When holes in CaMgSiO₄ olivine is calculated with HSE06 + spin-orbit coupling, the Seebeck coefficient α for a doping density of 1e+18/cm³ at 300 K is 736 μV K⁻¹, the Seebeck coefficient α for a doping density of 1e+19/cm³ at 300 K is 538 μV K⁻¹, the Seebeck coefficient α for a doping density of 1e+20/cm³ at 300 K is 342 μV K⁻¹ and the Seebeck coefficient α for a doping density of 1e+21/cm³ at 300 K is 160 μV K⁻¹. When electrons in Lu₄Hf₃O₁₂ [P1̄, No. 2] is calculated with HSE06 + spin-orbit coupling, the Seebeck coefficient α for a doping density of 1e+18/cm³ at 300 K is -480 μV K⁻¹, the Seebeck coefficient α for a doping density of 1e+19/cm³ at 300 K is -289 μV K⁻¹, the Seebeck coefficient α for a doping density of 1e+20/cm³ at 300 K is -148 μV K⁻¹ and the Seebeck coefficient α for a doping density of 1e+21/cm³ at 300 K is -58 μV K⁻¹.